DFT results

Calculations on KRbPdO2 (C2/m) with r²SCAN yield a volume of 17.1 Å³ per atom.
With HSE12s, we obtain for Sc3SbSe2 (Immm) (P = 0.5 GPa) a theoretical band gap of 0.00 eV.
With DFT-LDA, we obtain for NbV2S6 (R-3) a magnetic moment of 0.11 μB per atom.
With DFT-LDA, we obtain for Ga3BNSb3 (Cm) a density of states within about 0.2 eV of the Fermi level of 0.250 states/eV per atom.
Calculations on PdPtCl6 (R-3) with r²SCAN yield a lowest optical phonon at the zone centre (negative if imaginary) of 105.3 cm⁻¹.
Calculations on NbTi2C2N (P3m1) with MACE-MPA-0 (machine-learned potential) (remark: without LO-TO splitting) yield a highest zone-center phonon of 659 cm⁻¹.
With HSEsol, we obtain for Mg4RhCu (I422) a density of states within about 0.2 eV of the Fermi level of 0.184 states/eV per atom.
Calculations on SrS2 (I4/mcm) (at 1.5 GPa) with GGA-PBEsol yield a lowest optical phonon at the zone centre (negative if imaginary) of 46.41 cm⁻¹, a mean lattice thermal conductivity at 300 K of 5.043 W/(m K), a lattice thermal conductivity across the c axis at 300 K of 5.058 W/(m K), a lattice thermal conductivity along the c axis at 300 K of 5.013 W/(m K) and a mean lattice thermal conductivity at 300 K with a single isotope of each element of 5.071 W/(m K).
Calculations on Ta2CrRu (P4/mmm) with HSE yield an elastic constant C13 of 141.8 GPa, an elastic constant C33 of 511.3 GPa, an elastic constant C44 of 98.88 GPa, a Poisson's ratio (Hill average) of 0.291, a longitudinal speed of sound in a polycrystal of 5.537 km/s and a transverse speed of sound in a polycrystal of 3.006 km/s.
Calculations on CaSn2 (Cmcm) with HISS yield a lowest optical phonon at the zone centre (negative if imaginary) of 28.37 cm⁻¹.
With HSE, we obtain for Mg4La5Y3 (I4/mmm) a theoretical band gap of 0.00 eV.
Calculations on CaYAgSe3 (Cmcm) with r²SCAN yield a lowest optical phonon at the zone centre (negative if imaginary) of 41.26 cm⁻¹.